First-principles data

crystal & case & functional & remark & energy relative to 0.75 rock-salt CaO + 0.25 rock-salt BaO [meV per formula unit] \\
\hline
CaO:Ba (rock salt, 4 Ba_Ca in 16 f.u.) & single quasirandom configuration, fully relaxed at zero pressure & DFT (PBEsol) & not checked against measurements & 171.7 \\